First-principles data

NiAlSb (space group F-43m); HISS; lowest optical phonon at the zone centre (negative if imaginary) 216.4 cm⁻¹
BaMgRh2N2 (space group P4/mmm), on the lattice of CaMgRh2N2; r²SCAN; lowest optical phonon at the zone centre (negative if imaginary) -73.83 cm⁻¹
Ti<sub>4</sub>GaSn (space group P-6m2); HSE12s; lowest optical phonon at the zone centre (negative if imaginary) 105.3 cm⁻¹
AgAlS2 (space group R-3m); PBEsol; lowest optical phonon at the zone centre (negative if imaginary) 68.19 cm⁻¹
LaIBr<sub>2</sub> (space group Cmc2<sub>1</sub>), +1% uniaxial strain along [100]; r2SCAN+D3(BJ); lowest optical phonon at the zone centre (negative if imaginary) 48.15 cm⁻¹
ZrNbMo (space group P3m1); PET-OMAD-S (machine-learned potential); lowest optical phonon at the zone centre (negative if imaginary) 139.7 cm⁻¹
KMgAgTe<sub>2</sub> (space group I-4m2); PET-OMat-S (machine-learned potential); lowest optical phonon at the zone centre (negative if imaginary) 44.40 cm⁻¹
Rb2VCl3F (space group Immm); PBEsol (remark: not the ground state); lowest optical phonon at the zone centre (negative if imaginary) 45.57 cm⁻¹
ZnLaScCd (space group F-43m); PBEsol; lowest optical phonon at the zone centre (negative if imaginary) 88.31 cm⁻¹
Sc<sub>2</sub>HfO<sub>2</sub> (space group Immm); HSE06; lowest optical phonon at the zone centre (negative if imaginary) 84.09 cm⁻¹
PdSnSe<sub>4</sub> (space group C2/m); rev-vdW-DF2; lowest optical phonon at the zone centre (negative if imaginary) 77.31 cm⁻¹
ZrPtPdZn (space group I-4m2); PET-OMat-S (machine-learned potential); lowest optical phonon at the zone centre (negative if imaginary) 99.67 cm⁻¹
K<sub>2</sub>VCl<sub>3</sub>F (space group Immm); r²SCAN (remark: not the ground state); lowest optical phonon at the zone centre (negative if imaginary) 62.24 cm⁻¹
NaMgTeI (space group P3m1); PBEsol; lowest optical phonon at the zone centre (negative if imaginary) 40.25 cm⁻¹; mean electronic relative permittivity 4.601; mean lattice thermal conductivity at 300 K 1.023 W/(m K); lattice thermal conductivity across the c axis at 300 K 1.095 W/(m K); lattice thermal conductivity along the c axis at 300 K 0.878 W/(m K); mean lattice thermal conductivity at 300 K with a single isotope of each element 1.032 W/(m K)
hR24-WB3 (space group R-3m); PET-MAD-S 1.6 (machine-learned potential); lowest optical phonon at the zone centre (negative if imaginary) 178.9 cm⁻¹
CdLaZnIn2 (space group I-4m2); PET-MAD-S 1.6 (machine-learned potential); lowest optical phonon at the zone centre (negative if imaginary) 34.17 cm⁻¹
Na<sub>4</sub>RaP<sub>2</sub> (space group R-3m), -1% uniaxial strain along [1-100]; PET-MAD-S 1.6+D3(BJ) (machine-learned potential); lowest optical phonon at the zone centre (negative if imaginary) 42.37 cm⁻¹
GaAl2SbAs2 (space group Imm2); LDA; lowest optical phonon at the zone centre (negative if imaginary) 68.60 cm⁻¹
PtSiS (space group Pca21); PET-MAD-S 1.6 (machine-learned potential); lowest optical phonon at the zone centre (negative if imaginary) 113.4 cm⁻¹; mean lattice thermal conductivity at 300 K 34.14 W/(m K); mean lattice thermal conductivity at 300 K with a single isotope of each element 35.08 W/(m K)
In4SSe (space group C2/m), +1% biaxial strain in the (001) plane; PET-OMAD-S (machine-learned potential); lowest optical phonon at the zone centre (negative if imaginary) 35.68 cm⁻¹
NbTa3 (space group Immm), at 8 GPa; LDA; lowest optical phonon at the zone centre (negative if imaginary) 110.6 cm⁻¹
VWCN (space group Amm2); PBEsol; lowest optical phonon at the zone centre (negative if imaginary) 186.8 cm⁻¹; electron-phonon coupling constant λ 0.095; electrons' mean free path at 300 K 24.32 nm
TaMn<sub>4</sub>Rh (space group F-43m); r²SCAN; lowest optical phonon at the zone centre (negative if imaginary) 104.9 cm⁻¹
Rb3TeF (space group Pm-3m), +3% biaxial strain in the (001) plane; r²SCAN; lowest optical phonon at the zone centre (negative if imaginary) 41.71 cm⁻¹